Compound; Symmetry; Case; Theory; Result
stannite Cu2HgSnSe4; I-42m; +1.5% uniaxial strain along [110]; DFT-LDA; "energy relative to the unstrained structure 1.032 meV per atom; uniaxial stress σ (positive in tension) 0.958 GPa"
GaBP2; No. 115; uniaxial strain ε = +0.5% along [001]; GGA-PBEsol; "energy relative to the unstrained structure 0.218 meV per atom; uniaxial stress σ (positive in tension) 0.949 GPa"
ordered In0.75Ga0.25P0.75As0.25; No. 6; -2.25% equibiaxial strain in (001); DFT-LDA; "energy relative to the unstrained structure 11.00 meV per atom; average in-plane stress (tensile positive) -3.217 GPa"
ZnTe; F-43m; +2.25% biaxial strain in the (111) plane; r²SCAN; "energy relative to the unstrained structure 8.944 meV per atom; average in-plane stress (tensile positive) 2.204 GPa"
ordered MgS0.6Se0.2Te0.2; No. 44; shear strain of +6.75% between the [100] and [010] directions; r²SCAN; "energy relative to the unstrained structure 4.424 meV per atom; tangential stress 0.834 GPa"
B2 FeSi; -; -1% equibiaxial strain in (110); CHGNet 0.3.0 (machine-learned potential); "energy relative to the unstrained structure 1.545 meV per atom; average in-plane stress (tensile positive) -2.635 GPa"
Nb5Ag; No. 65; uniaxial strain ε = -1.5% along [100]; MACE-MPA-0 (machine-learned potential); "energy relative to the unstrained structure 1.251 meV per atom; uniaxial stress σ (positive in tension) -1.462 GPa"
LaCuO2; No. 194; +1% equibiaxial strain in (0001); AM05; "energy relative to the unstrained structure 2.025 meV per atom; average in-plane stress (tensile positive) 1.758 GPa"